crystal, space group, functional, result, lab value
LaBiO3, C2/m, r2SCAN+U, density 7.35 g/cm³; energy above competing phases 41 meV/atom, -
BaThSbS, P4/nmm, r2SCAN+rVV10, density 6.80 g/cm³; energy above competing phases 30 meV/atom; cohesive energy 5.35 eV/atom; states at Fermi level 0.38 per eV per atom, -
cubic magnesium peroxide, Pa3̄, r2SCAN+rVV10, density 3.34 g/cm³; energy above competing phases 109 meV/atom; cohesive energy 4.44 eV/atom, "density 3.3 g/cm³, cohesive energy 303.6 kcal/mol (single crystal, atomization enthalpy at 298.15 K)"
monoclinic silver molybdenum oxide (Ag₁₂Mo₄O₁₇), P2/m, r²SCAN, density 6.58 g/cm³; energy above competing phases 26 meV/atom; cohesive energy 4.29 eV/atom, -
trigonal K₃SbH₂, P3₁, r2SCAN+rVV10, density 2.54 g/cm³; cohesive energy 2.13 eV/atom, -
tetragonal VBO₄, I4̄, r2SCAN+rVV10, density 2.62 g/cm³; energy above competing phases 39 meV/atom; cohesive energy 6.27 eV/atom, -
tetragonal tantalum antimonide (Ta₂Sb), P4/nmm, r2SCAN+rVV10, density 12.78 g/cm³; energy above competing phases 81 meV/atom; cohesive energy 6.61 eV/atom; states at Fermi level 0.40 per eV per atom, -
LiSbO3, R3c, r2SCAN+rVV10, density 5.77 g/cm³; cohesive energy 4.45 eV/atom, -
cubic magnesium nickel oxide (Mg₃NiO₄), Pm3̄m, r2SCAN+U+rVV10, density 4.41 g/cm³; energy above competing phases -5 meV/atom, -
orthorhombic cesium beryllium iodide (Cs₂BeI₄), Pnma, r2SCAN+rVV10, density 4.35 g/cm³; energy above competing phases -12 meV/atom; cohesive energy 2.96 eV/atom, -
orthorhombic BeCN₂, Pnma, r²SCAN, density 2.15 g/cm³; energy above competing phases -84 meV/atom; cohesive energy 5.83 eV/atom, -
Sc2Ge2O7, P41212, r²SCAN, density 4.54 g/cm³; energy above competing phases 26 meV/atom; cohesive energy 5.99 eV/atom, -
ZrPtSn, F-43m, r2SCAN+rVV10, density 10.47 g/cm³; energy above competing phases -252 meV/atom; cohesive energy 6.34 eV/atom, -
CdGaAlSiP4, I-4, r²SCAN, density 3.60 g/cm³; energy above competing phases 40 meV/atom; cohesive energy 3.64 eV/atom, -
TiCuAg2, P4/nmm, r²SCAN, density 8.61 g/cm³; energy above competing phases 55 meV/atom; cohesive energy 3.60 eV/atom; states at Fermi level 0.35 per eV per atom, -
trigonal cesium scandium sulfide (Cs₂Sc₆S₉), P3̄1m, r2SCAN+rVV10, density 3.36 g/cm³; energy above competing phases 44 meV/atom; cohesive energy 5.31 eV/atom; states at Fermi level 0.29 per eV per atom, -